Simulation summary

With DFT-r2SCAN, we obtain for NiSSb [P2_1/c, No. 14] a density of states at the Fermi energy including spin-orbit interaction of 0.41 per eV per atom.
Calculations on Nb14RuTa [P4/mmm, No. 123] with DFT-r2SCAN yield a density of states at the Fermi energy including spin-orbit interaction of 1.19 per eV per atom and a cohesive energy with SOC of 6.48 eV per atom.
Calculations on In2Pd3PtTe6 [P-3m1, No. 164] with r²SCAN+rVV10 yield a density of states at the Fermi energy including spin-orbit interaction of 0.33 per eV per atom.
With DFT-r2SCAN, we obtain for BiCaRh [Pnma, No. 62] a density of states at the Fermi energy including spin-orbit interaction of 0.52 per eV per atom.
With DFT-r2SCAN, we obtain for NbVW [Cmme, No. 67] a density of states at the Fermi energy including spin-orbit interaction of 0.93 per eV per atom and a cohesive energy with SOC of 6.21 eV per atom.
With r²SCAN+rVV10, we obtain for Pd3Ta4Te16 [C2/m, No. 12] a density of states at the Fermi energy including spin-orbit interaction of 0.39 per eV per atom.
Calculations on AuBe5-type Pt5U with DFT-r2SCAN yield a density of states at the Fermi energy including spin-orbit interaction of 0.76 per eV per atom.
With r²SCAN+rVV10, we obtain for AuLa3Te2 [C2/m, No. 12] a density of states at the Fermi energy including spin-orbit interaction of 0.88 per eV per atom.